DFT results

With r2SCAN, we obtain for an Al atom occupying a Ge lattice site (AlGe) in alpha-ThSi2-type lanthanum digermanide (I4₁/amd) (1 in 20) a unit cell dimension a of 4.346 angstrom, a c lattice constant of 15.31 angstrom, a mean distance between the dopant and its 3 nearest neighbours of 2.469 angstrom and a volumetric strain based on volume per atom of -0.153 %.
Calculations on a Sb atom occupying a Si lattice site (SbSi) (site 2 of 3) in Fe₁₁Si₅ (Pm-3m) (20% Sb) with r2SCAN+SOC yield a DOS near E_F (about ±0.4 eV) of 0.637 states/eV per atom, a net spin magnetic moment per cell of 23.9 Bohr magnetons, a largest single-site spin moment (m_max) of 2.830 Bohr magnetons and a max. abs. orbital moment on a single atom of 0.047 Bohr magnetons.
Calculations on the (101) surface of La₃ZnIn₂ (P4/mmm) (10.8 Å film) with PBEsol yield a DOS near E_F (about ±0.2 eV) of 1.048 states/eV per atom.
With LDA, we obtain for a Sb atom occupying a Sn lattice site (SbSn) (next to 1 S, 3 Se and 2 Te) in Sn₂SSe₂Te (Imm2) (1 in 12) a DOS near E_F (about ±0.4 eV) of 0.252 states/eV per atom.
With HSE06, we obtain for the (010) surface of BeZnS2 (Cm) (5.4 Å film) a surface formation energy of 0.5 J m-2.
With HSE06, we obtain for the (010) surface of Ga₅NPAs₃ (Cm) (5.7 Å film) an ionization potential (IP) of 5.7 eV.
Calculations on As substituting for Te in AgAlTe2 (I-42d) (1 in 16) with r2SCAN yield a unit cell dimension a of 6.353 angstrom, a c lattice constant of 12.00 angstrom, a mean distance between the dopant and its 4 nearest neighbours of 2.501 angstrom and a volumetric strain based on volume per atom of -1.527 %.
With r2SCAN, we obtain for Zr₅TiPd₁₀ (I4mm) a DOS near E_F (about ±0.4 eV) of 0.579 states/eV per atom.
Calculations on a neutral missing Te atom (VTe) (site 1 of 4) in BiTe₂ (C2/m) (36-atom cell, Te-rich) with r2SCAN+D4+SOC (remark: doubtful: it includes the strain energy of another functional's geometry) yield a formation energy E_f of 1.0 eV.
Calculations on Cl substituting for O (next to 4 La) in La2Ir2O7 (Fd-3m) (1 in 28) with r2SCAN+SOC yield a DOS near E_F (about ±0.4 eV) of 0.365 states/eV per atom.
Calculations on a Ba atom occupying a Rb lattice site (BaRb) (site 1 of 2) in Rb₂InBiBr₆ (R3) (1 in 6) with PBEsol (remark: doubtful: the moment doesn't fit the electron count, so bands are partly filled on this k-mesh) yield a net spin magnetic moment per cell of 0.556 Bohr magnetons and a largest single-site spin moment (m_max) of 0.179 Bohr magnetons.
With r2SCAN, we obtain for the (010) surface of BeZnTe2 (Pna21) (12.4 Å film) an ionization potential (IP) of 5.5 eV.
Calculations on Y5InSe4 (I4/m) with PET-OMat-S (machine-learned potential) yield a heat of formation of -1.5 eV per atom.
With r2SCAN, we obtain for a neutral Ge vacancy in Ba2GeO2Te2 (P21/m) (28-atom cell, from the pure elements) a formation energy E_f of 4.7 eV.
With PET-OMat-S (machine-learned potential), we obtain for a neutral native H interstitial (Hᵢ) in K₃TeH (Pm-3m) (40-atom cell, from the pure elements) a formation energy E_f of 1.6 eV.
With vdW-DF-cx, we obtain for the (110) surface of LiMoOsAl (F-43m) (10.6 Å film) a theoretical VBM–CBM gap of 0.0 eV.
With r2SCAN, we obtain for the (001) surface of IrInO₄ (P2₁/c) (13.1 Å film) a vacuum work function of 5.8 eV.
Calculations on the (100) surface of TaMoO₄ (I4₁md) (10.3 Å film) with SCAN yield a vacuum work function of 4.3 eV.
With EAM (force field), we obtain for CoPd₂Ni₄ (R3m) a volume of 12 Å^3/atom.
Calculations on a neutral H interstitial in Sr6ZnIn (C2/m) (32-atom cell) with r2SCAN yield a largest displacement magnitude among host-lattice atoms of 0.193 angstrom.
With HISS, we obtain for the (11-20) surface of Cd₃ZnS₃Te (P3m1) (8.3 Å film) an ionization potential (IP) of 6.3 eV.
With r2SCAN, we obtain for the (001) surface of Sr₃ZnIn (Cmcm) (11.3 Å film) a DOS near E_F (about ±0.2 eV) of 0.567 states/eV per atom.
With r2SCAN, we obtain for InGaAl₈As₈Sb₂ (Pm) a harmonic mean of the directional hole effective masses of 0.274 mₑ and a mixing energy relative to InAl₄As₄Sb and GaAl₄As₄Sb in the R3m structure of -1.061 meV/atom.
With rev-vdW-DF2, we obtain for Sc₂TaC₂ (C2/c) a DOS near E_F (about ±0.4 eV) of 0.436 states/eV per atom.
With PET-OMat-S (machine-learned potential), we obtain for HfZrPtAu (P4mm) a G_VRH of 60.08 GPa, a Young's modulus E in the Hill approximation of 156.3 GPa, a single-crystal elastic constant C11 of 185.5 GPa, a single-crystal elastic constant C12 of 106.8 GPa, a single-crystal elastic constant C13 of 100.4 GPa and a single-crystal elastic constant C33 of 192.1 GPa.
Calculations on a neutral missing As atom (VAs) in In₅GaP₄As₂ (P-4m2) (24-atom cell, from the pure elements) with r2SCAN+SOC (remark: doubtful: it includes the strain energy of another functional's geometry) yield a formation energy E_f of 2.6 eV.
Calculations on a Hf atom occupying a W lattice site (HfW) in NbWCr₂ (P4/mmm) (1 in 8) with HSE03 yield a DOS near E_F (about ±0.4 eV) of 0.628 states/eV per atom.
With PBEsol, we obtain for KLiPdCl₆ (P312) a lowest zone-centre optic mode frequency (negative when imaginary) of 37.58 cm^-1.
With r2SCAN, we obtain for a N atom occupying an O lattice site (NO) in BaPtBiO₆ (P312) (1 in 18) a DOS near E_F (about ±0.4 eV) of 0.518 states/eV per atom.
Calculations on the (311) surface of platinum (Pt) (Fm-3m) (3.5 Å film) with HSE12s yield a DOS near E_F (about ±0.2 eV) of 1.086 states/eV per atom.
Calculations on a Cd atom occupying an Au lattice site (CdAu) in Y₄AuCu₂Zn (R-3m) (1 in 4) with r2SCAN yield a unit cell dimension a of 4.990 angstrom, a c lattice constant of 24.52 angstrom, a mean distance between the dopant and its 8 nearest neighbours of 3.122 angstrom and a volumetric strain based on volume per atom of 0.809 %.
Calculations on a neutral missing P atom (VP) (7-fold site) in MgAuP (P3m1) (24-atom cell, from the pure elements) with LDA (remark: doubtful: it includes the strain energy of another functional's geometry) yield a formation energy E_f of 1.9 eV.